Simulation summary

When the Ge_{Si}-F_{C} associate in 4H-SiC (4H polytype, charge 0, spin 1/2, on the hexagonal site of Si and the quasi-cubic site of C, about C1 symmetry, nucleus: Si with 4 C at 1.86 to 1.89 Å, 3.33 Å from the atom with the most spin) is calculated with DD-PBE0 on HSE06 geometries (remark: the isotropic part lacks core polarization), the Si-29 contact hyperfine constant is -42.3 MHz and the ²⁹Si dipolar hyperfine coupling T (A∥ = a_iso + 2T) is -3.51 MHz.

We ran DD-PBE0 on HSE06 geometries on Au on Si's site next to interstitial Li in diamond cubic Si (Fd-3m) (charge 0, spin 1, about C3v symmetry, nucleus: Si with 4 Si at 2.33 to 2.36 Å, 3.8 Å from the atom with the most spin, mean of 3 alike) (remark: the ground state is unsure; the isotropic part lacks core polarization) and found that its Si-29 contact hyperfine constant is -6.94 MHz and its ²⁹Si dipolar hyperfine coupling T (A∥ = a_iso + 2T) is -1.72 MHz.